Computed values

| crystal | space group | functional | result |
|---|---|---|---|
| CaGe<sub>2</sub>Rh | Cmcm | r2SCAN | shortest Rh–Ge bond length 2.41 Å; shortest Ca–Ge bond length 3.20 Å |
| Mg4Ni5Sn6 | R3m | r2SCAN | elastic modulus c<sub>11</sub> 145 GPa; elastic modulus c<sub>12</sub> 59.4 GPa; elastic modulus c<sub>13</sub> 62.2 GPa; elastic modulus c<sub>33</sub> 141 GPa; elastic modulus c<sub>44</sub> 46.0 GPa; elastic modulus c<sub>14</sub> 3.7 GPa |
| Ir<sub>13</sub>Ni<sub>3</sub> | Amm2 | r2SCAN | formation energy per atom 0.07 eV per atom |
| Co<sub>2</sub>O<sub>6</sub>Sr<sub>3</sub> | C2 | r²SCAN+U | unscreened plasma frequency 1.82 eV; rms Fermi velocity ⟨v_F²⟩^(1/2) 4.93 ×10⁵ m/s; ρλ 73.7 ×10⁻¹⁶ Ω m²; plasma frequency along the direction where it is lowest 0.04 eV; ω<sub>p</sub>,max 3.14 eV; resistivity–mean free path product along the best axis 24.6 ×10⁻¹⁶ Ω m² |
| C22H32MnN12O10 | P-1 | r²SCAN+rVV10 | electron occupation of the 2p subshell per nitrogen atom 3.1; barycentre of the filled part of the N 2p band referenced to the valence band edge E<sub>v</sub> -5.52 eV; electron occupation of the 1s subshell per hydrogen atom 0.5; barycentre of the filled part of the H 1s band referenced to the valence band edge E<sub>v</sub> -7.39 eV |
| Au<sub>3</sub>CdRb<sub>4</sub> | Pmm2 | r2SCAN | formation energy per atom -0.27 eV per atom |
| rhombohedral yttrium oxide chloride | - | r²SCAN+rVV10 | Y-site V<sub>zz</sub> 1.74 ×10²¹ V/m²; asymmetry parameter of the electric field gradient at Y 0.00; O-site V<sub>zz</sub> -1.51 ×10²¹ V/m²; asymmetry parameter of the electric field gradient at O 0.00; absolute value of eQV_zz/h at the oxygen nucleus 0.937 MHz; highest pure quadrupole resonance frequency of oxygen 0.281 MHz |
| CeIr<sub>5</sub> | P6/mmm | r2SCAN | Ce 5d PDOS at E<sub>F</sub> (states/eV/Ce atom) 0.36; Ce 4f PDOS at E<sub>F</sub> (states/eV/Ce atom) 1.16; Ir 5d PDOS at E<sub>F</sub> (states/eV/Ir atom) 0.90 |
| C8H9NO | P-1 | r²SCAN+rVV10 | O-site V<sub>zz</sub> -14.0 ×10²¹ V/m²; asymmetry parameter of the electric field gradient at O 0.36; absolute value of eQV_zz/h at the oxygen nucleus 8.66 MHz; highest pure quadrupole resonance frequency of oxygen 2.54 MHz; N-site V<sub>zz</sub> -5.78 ×10²¹ V/m²; asymmetry parameter of the electric field gradient at N 0.51 |
| BiF<sub>6</sub>Y | Fm-3m | r2SCAN | shortest Y–F bond length 2.18 Å; shortest Bi–F bond length 2.27 Å |
| GdRu<sub>2</sub>U | P4/mmm | r2SCAN | electron occupation of the 5d subshell per gadolinium atom 2.0; centroid of the occupied Gd 5d PDOS (E<sub>F</sub> = 0) -2.16 eV; electron occupation of the 4f subshell per gadolinium atom 7.0; centroid of the occupied Gd 4f PDOS (E<sub>F</sub> = 0) -5.10 eV; electron occupation of the 6d subshell per uranium atom 2.8; centroid of the occupied U 6d PDOS (E<sub>F</sub> = 0) -3.20 eV |
| GaHfIrPd | I-4m2 | r2SCAN | Hf 5d PDOS at E<sub>F</sub> (states/eV/Hf atom) 0.20; Ir 5d PDOS at E<sub>F</sub> (states/eV/Ir atom) 0.12; Pd 4d PDOS at E<sub>F</sub> (states/eV/Pd atom) 0.12; Ga 4s PDOS at E<sub>F</sub> (states/eV/Ga atom) 0.009; Ga 4p PDOS at E<sub>F</sub> (states/eV/Ga atom) 0.10 |
| CGe<sub>2</sub>La<sub>2</sub>Ni<sub>2</sub> | C2/m | r2SCAN | interband part of Im ε(ω) at a photon energy of 0.5 eV 48; interband part of Im ε(ω) at a photon energy of 0.75 eV 36; interband part of Im ε(ω) at a photon energy of 1 eV 29; interband part of Im ε(ω) at a photon energy of 1.25 eV 20; interband part of Im ε(ω) at a photon energy of 1.5 eV 18; interband part of Im ε(ω) at a photon energy of 2 eV 16 |
| La3RhSn5 | P-62m | r2SCAN | La-site V<sub>zz</sub> 2.10 ×10²¹ V/m²; asymmetry parameter of the electric field gradient at La 0.23; absolute value of eQV_zz/h at the lanthanum nucleus 10.5 MHz; highest pure quadrupole resonance frequency of lanthanum 2.23 MHz; Rh-site V<sub>zz</sub> 1.03 ×10²¹ V/m²; asymmetry parameter of the electric field gradient at Rh 0.00 |
| Ca<sub>3</sub>IrZn<sub>3</sub> | C2/m | r2SCAN | bare Drude plasma energy 2.98 eV; lowest of the three principal unscreened plasma energies 2.27 eV; lowest plasmon energy ħω_pl 11.37 eV; −ε<sub>1</sub>/ε<sub>2</sub> at 633 nm 0.46; α<sub>s</sub> (opaque sample) 39 %; T<sub>vis</sub> of a 10 nm film 34 % |
| InMg<sub>4</sub>Zn<sub>2</sub> | R-3m | r2SCAN | DOS at E<sub>F</sub> 0.38 per eV per atom |